DFT results

Formula & Case & Functional & Remark & Result \\
\hline
elementary step *SiI2N(CH3)2 → *SiIN(CH3)2 + *I on tetragonal-phase MoSi2(110) with mixed Mo/Si termination & - & optB88-vdW//rev-vdW-DF2 & the same calculation in rev-vdW-DF2 missed its lab check; an adsorbate has partly split; no saddle was found on the path; the top lies below the separated reactants or products & barrier along the proposed path, relative to the adsorbed reactant -0.02 eV \\
Ni(CO)4* → Ni(CO)3* + CO* on Al/Ni-terminated NiAl(110) & - & rev-vdW-DF2 & this method missed its lab check; no saddle was found on the path & barrier along the proposed path, relative to the adsorbed reactant 0.00 eV; E_max of the proposed path vs. gas-phase reactant -1.73 eV \\
the reaction Hf(CH3)2(NH3)Cp2* → Hf(CH3)2Cp2* + NH3* on Hf/N-terminated HfN(100) & - & RPBE//rev-vdW-DF2 & an adsorbate's ring lies on the surface, and has nearly left its metal; no saddle was found on the path & barrier along the proposed path, relative to the adsorbed reactant 0.23 eV \\
reaction Al(CH3CH(CH2)CH3)3* → Al(CH3CH(CH2)CH3)2* + CH3CH(CH2)CH3* on Al-terminated θ-CuAl2(001) precovered with 1.6 hfac per nm² & 1.83 nm² cell, hfac: hexafluoroacetylacetonate & optB88-vdW//rev-vdW-DF2 & the same calculation in rev-vdW-DF2 missed its lab check on clean surfaces' barriers; the surface itself rearranges; it may split as it lands; the barrier may be far too high, as the top wasn't joined to the reactant; no saddle, as the path falls straight to the products & barrier along the proposed path, relative to the adsorbed reactant 0.44 eV \\